Simulation summary

r²SCAN gives KLi4Ag3F12 (Im-3) an interband ε2 (3 eV) of 1.1 and an interband ε2 (5 eV) of 0.72.
r²SCAN gives Sc2HfCo3 (P4/mmm, no. 123) an interband ε2 (3 eV) of 18 and an interband ε2 (5 eV) of 12.
r²SCAN predicts that SrSnGe (P63/mmc, no. 194) has an interband ε2 (3 eV) of 21 and an interband ε2 (5 eV) of 6.9.
r²SCAN predicts that HfRh6Ge3P (P-6m2, no. 187) has an interband ε2 (0.5 eV) of 28, an interband ε2 (0.75 eV) of 24, an interband ε2 (1 eV) of 20, an interband ε2 (1.25 eV) of 21, an interband ε2 (1.5 eV) of 28 and an interband ε2 (2 eV) of 23.
r²SCAN gives SrMgAu2Ga (I-4m2, no. 119) an interband ε2 (3 eV) of 6.7 and an interband ε2 (5 eV) of 4.8.
r²SCAN predicts that Nb2VW (Fm-3m) has an interband ε2 (3 eV) of 20 and an interband ε2 (5 eV) of 17.
r²SCAN predicts that Mg8Pt4B (Fd-3m, no. 227) has an interband ε2 (3 eV) of 8.3 and an interband ε2 (5 eV) of 4.6.
r²SCAN predicts that Ca3Rh2Ga4 (C2/m, no. 12) has an interband ε2 (0.5 eV) of 60, an interband ε2 (0.75 eV) of 44, an interband ε2 (1 eV) of 32, an interband ε2 (1.25 eV) of 26, an interband ε2 (1.5 eV) of 22 and an interband ε2 (2 eV) of 17.
r²SCAN predicts that WRu3Ga2 (P4/mmm) has an interband ε2 (0.5 eV) of 18, an interband ε2 (0.75 eV) of 18, an interband ε2 (1 eV) of 17, an interband ε2 (1.25 eV) of 22, an interband ε2 (1.5 eV) of 20 and an interband ε2 (2 eV) of 25.
r²SCAN predicts that BaCu5AgP2 (P4/mmm) has an interband ε2 (3 eV) of 9.7 and an interband ε2 (5 eV) of 6.2.
r²SCAN gives TaW4 (I4/m) an interband ε2 (0.5 eV) of 31, an interband ε2 (0.75 eV) of 27, an interband ε2 (1 eV) of 34, an interband ε2 (1.25 eV) of 31, an interband ε2 (1.5 eV) of 28 and an interband ε2 (2 eV) of 23.
r²SCAN gives PdSiSb (P21/c) an interband ε2 (3 eV) of 26 and an interband ε2 (5 eV) of 8.1.
r²SCAN+rVV10 predicts that Ba2AuZnN (P21/m, no. 11) has an interband ε2 (0.5 eV) of 29, an interband ε2 (0.75 eV) of 19, an interband ε2 (1 eV) of 9.1, an interband ε2 (1.25 eV) of 7.2, an interband ε2 (1.5 eV) of 6.5 and an interband ε2 (2 eV) of 5.5.
r²SCAN predicts that CaScNi2Ge2 (P-3m1) has an interband ε2 (3 eV) of 11 and an interband ε2 (5 eV) of 8.6.
r²SCAN predicts that Zr5Rh6Zn (Immm, no. 71) has an interband ε2 (0.5 eV) of 96, an interband ε2 (0.75 eV) of 40, an interband ε2 (1 eV) of 23, an interband ε2 (1.25 eV) of 19, an interband ε2 (1.5 eV) of 17 and an interband ε2 (2 eV) of 12.
r²SCAN predicts that Pd2CuAu2 (C2/m, no. 12) has an interband ε2 (0.5 eV) of 35, an interband ε2 (0.75 eV) of 30, an interband ε2 (1 eV) of 28, an interband ε2 (1.25 eV) of 25, an interband ε2 (1.5 eV) of 21 and an interband ε2 (2 eV) of 15.
r²SCAN predicts that ScGaGe (Cmmm) has an interband ε2 (0.5 eV) of 72, an interband ε2 (0.75 eV) of 62, an interband ε2 (1 eV) of 51, an interband ε2 (1.25 eV) of 37, an interband ε2 (1.5 eV) of 27 and an interband ε2 (2 eV) of 22.
r²SCAN predicts that La2GaSn2 (C2/m, no. 12) has an interband ε2 (3 eV) of 16 and an interband ε2 (5 eV) of 8.5.
r²SCAN+rVV10 gives Ca2PdIn (R3m, no. 160) an interband ε2 (3 eV) of 6.8 and an interband ε2 (5 eV) of 4.3.
r²SCAN gives BaGaAl (C2, no. 5) an interband ε2 (3 eV) of 15 and an interband ε2 (5 eV) of 4.9.
r²SCAN predicts that Ca3RhZn (Pmmn, no. 59) has an interband ε2 (0.5 eV) of 44, an interband ε2 (0.75 eV) of 32, an interband ε2 (1 eV) of 26, an interband ε2 (1.25 eV) of 22, an interband ε2 (1.5 eV) of 15 and an interband ε2 (2 eV) of 11.
r²SCAN+rVV10 gives Ag2MgInTe4 (I-4) an interband ε2 (0.5 eV) of 12, an interband ε2 (0.75 eV) of 7.5, an interband ε2 (1 eV) of 3.4, an interband ε2 (1.25 eV) of 1.9, an interband ε2 (1.5 eV) of 0.96 and an interband ε2 (2 eV) of 0.83.
r²SCAN gives Nb2VRu5B2 (P4/mbm) an interband ε2 (0.5 eV) of 5.1, an interband ε2 (0.75 eV) of 9.0, an interband ε2 (1 eV) of 17, an interband ε2 (1.25 eV) of 24, an interband ε2 (1.5 eV) of 33 and an interband ε2 (2 eV) of 34.
r²SCAN predicts that ScMg2Ag (F-43m, no. 216) has an interband ε2 (0.5 eV) of 36, an interband ε2 (0.75 eV) of 59, an interband ε2 (1 eV) of 43, an interband ε2 (1.25 eV) of 29, an interband ε2 (1.5 eV) of 14 and an interband ε2 (2 eV) of 12.